Simulation summary

Within HISS, a near-interfacial V_O center in the SiO$_2$ (amorphous)/β-Ga$_2$O$_3$(010) stack (0.8 Å into the β-Ga2O3 from interface 1, at a site bonded to 2 Ga + 1 Si) (remark: one site in one model; a metastable level in HSE06; the same calculation in HSE06 missed its lab check) is found to have a transition level above valence band of β-Ga2O3 (+1/0) of 3.43 eV.

the oxygen vacancy with an added hydrogen atom near the interface of amorphous Al$_2$O$_3$ deposited on β-Ga$_2$O$_3$(-201) (6.0 Å into the β-Ga2O3 from interface 1) was studied in r2SCAN meta-GGA (remark: one site in one model; a metastable level in HSE06; the passivant doesn't stay bonded at the defect; its depth differs with its charge; the same calculation in HSE06 missed its lab check), where its transition level above valence band of β-Ga2O3 (+3/+2) equals 2.67 eV.